Computed values

| crystal | space group | case | functional | remark | result |
|---|---|---|---|---|---|
| Pd3Sc2Zr(110) surface | P4/mmm, tetragonal | 6.8 Å thin film | r2SCAN meta-GGA | - | mean distance to the nearest neighbour 2.756 Å; distance between the film's outermost nuclei 4.806 Å; shortest distance between two atoms 2.666 Å |
| Pb7S2Se5 | C2/m | Bi substituting for S, 1 in 6 | r2SCAN meta-GGA | - | lattice constant a 7.523 Å; lattice constant b 4.344 Å; lattice constant c 24.95 Å; mean distance from the doped site to its 6 nearest neighbours 3.148 Å; change in volume per atom 1.124 % |
| LaPtGa2Al | Imm2 | - | HSE06 hybrid DFT | - | theoretical band gap 0.00 eV |
| Ir7Ru | Fm-3m, cubic | neutral missing Ir atom (next to 12 Ir), 32-atom host supercell | DFT (PBEsol) | - | density of states within about 0.4 eV of the Fermi level 0.962 states/eV per atom |
| HfInZr4 | P2/m, monoclinic | - | PET-OMat-S (machine-learned potential) | - | bulk modulus 90 GPa |
| BaIr2In5 | Immm | (100) surface, 10.9 Å film | optPBE-vdW | - | work function 3.97 eV |
| calcium nitride chloride (Ca2NCl) | P63/mmc, hexagonal | (11-20) face, 7.2 Å thin film | r2SCAN meta-GGA | - | electron affinity 1.40 eV |
| La2Pt3NiIn2 | P3m1 | (11-20) surface, 11.4 Å film | HSE06 hybrid DFT | - | theoretical band gap 0.00 eV |
| tellurium(IV) oxide (TeO2) | Ima2, orthorhombic | (100) face, 10.4 Å thin film | MS1 | doubtful: the cells may differ in a second way, such as a distortion that only some of them made, so their differences needn't come from the stated change | ionization potential 6.83 eV |
| CsLaTe2(11-20) surface | R-3m, rhombohedral | 7.0 Å thin film | r2SCAN+D3(BJ)-ATM | - | theoretical smallest direct gap 1.508 eV |
| HfS6SnTi | Cm, monoclinic | isolated sheet, layer number N = 1 | HSE06+D3(BJ) | doubtful: it includes the strain energy of another functional's geometry | energy of formation -1.16 eV per atom |
| η-Mn3N2 | I4/mmm | (101) surface, 5.4 Å film | r2SCAN meta-GGA | not the ground state; doubtful: the run may have ended in a false, metastable or unconverged electronic or spin state | surface energy 2.38 J/m² |
| LaP2Rh2(100) surface | I4/mmm, tetragonal | 8.3 Å thin film | r2SCAN+SOC | - | theoretical band gap 0.00 eV |
| CuPd8Y3 | Cm, monoclinic | - | r2SCAN meta-GGA | - | density of states within about 0.4 eV of the Fermi level 0.489 states/eV per atom |
| AgAu4Ga3Sr2 | C222, orthorhombic | Sn substituting for Ga (4-fold site), 1-in-9 replacement | r2SCAN meta-GGA | - | density of states within about 0.4 eV of the Fermi level 0.399 states/eV per atom |
| Ru2SiW | P4/mmm, tetragonal | - | DFT-LDA | doubtful: it includes the strain energy of another functional's geometry | energy of formation -0.38 eV per atom |